First-principles data

crystal, symmetry, system, functional, remark, result
Cu3SiTe4, I-42m, -, r²SCAN, -, density 5.90 g cm⁻³; decomposition energy (negative if stable) -9 meV atom⁻¹; cohesive energy per atom 3.31 eV atom⁻¹; DOS at EF 0.50 per eV per atom
ordered Mg0.125Zn0.875Se, F-43m, In atom occupying a Zn lattice site (InZn), a hydrogen-like model (on r²SCAN's band mass), a hydrogen-like estimate, "distance of the deepest charge transition level from the closer band edge, calculated with HSE06 0.02 eV; indium donor binding energy below the conduction band edge with the HSE06 hybrid functional 0.02 eV"
AcCaIn, P63/mmc, -, PBEsol, -, ΔEf -0.41 eV atom⁻¹
Cu2O8Sr5(101), I4/mmm, -, r²SCAN, "on (101), next to O and Sr", "energy of dissociatively adsorbed H2 with adjacent fragments, using the r²SCAN functional -0.29 eV"
Au3HfTe4, P-43m, -, r²SCAN+rVV10, -, net spin moment 0.00 μB per atom
Ag7Mg, Fm-3m, -, r²SCAN, -, density 9.31 g cm⁻³; decomposition energy (negative if stable) 14 meV atom⁻¹; cohesive energy per atom 2.78 eV atom⁻¹; DOS at EF 0.30 per eV per atom
ordered MgTe0.5Se0.5(110), I-42d, -, r²SCAN+rVV10, -, E_surf 0.54 J m-2
N2SrTi, P4/nmm, -, r²SCAN, -, electronic dielectric permittivity εel (r2SCAN meta-GGA) 7.26
Tl2ZnGeTe4, I-42m, -, G0W0 from r²SCAN, -, calculated Eg (G0W0) 0.92 eV
Cl40GeTl24Zn7, I-4m2, -, HSEsol, -, calculated band gap 3.42 eV
Cd3NaO4, Cmmm, -, r²SCAN, -, net spin moment 0.12 μB per atom
ThGe2, Cmcm, (111) surface, r²SCAN, -, E_surf 0.94 J m-2
Ag4Sn, I4/m, -, r²SCAN+rVV10, -, net spin moment 0.00 μB per atom
Ba8Bi4O17(100), Cm, -, r²SCAN, may be polar, E_surf 0.77 J m-2
Ta4VGe3, I4/mcm, -, r²SCAN, -, G 111 GPa; Young's modulus E 281 GPa
ordered Sn0.125Ge0.875, P-43m, Li at an interstitial site (Li_{i}), r²SCAN, -, E_bind (single Li interstitial) 0.00 eV; intercalation voltage for one added Li atom 0.00 V; partial atomic volume of a single added Li atom 14.1 Å3; net cell magnetic moment change ΔM for one added Li atom 0.00 μB
GeMg2Pt(0001), P63/mmc, -, RPBE, -, DFT-RPBE adsorption energy E_ads of N 0.01 eV
AgPS3, C2/m, -, r²SCAN, -, electronic dielectric permittivity εel (r2SCAN meta-GGA) 6.31
RbCdGeAs2, P-1, -, r²SCAN+rVV10, -, net spin moment 0.00 μB per atom
AsNbZr, Pnma, -, r²SCAN, -, B0 166 GPa
Fe2Ge2Th, I4/mmm, -, r²SCAN, -, elongation of the Wulff polyhedron 1; degree of flatness of the equilibrium particle shape 1.45; ⟨γ⟩_Wulff 1.252 J m-2; formation energy of a 5 nm nanoparticle -0.240 eV atom⁻¹; particle sphericity from the Wulff construction 0.89
C6HfTa5(10-1), C2/m, -, the study of adsorption in HSE06 (starting from r²SCAN's structures), -, O adsorption energy (HSE06) 0.026 eV
Cd8Ge7OsP16, I-4, -, r²SCANh, -, calculated band gap 0.83 eV
Al5Hf2Ni3(110), Fm-3m, spin-paired calculation, r²SCAN, -, E_surf 1.61 J m-2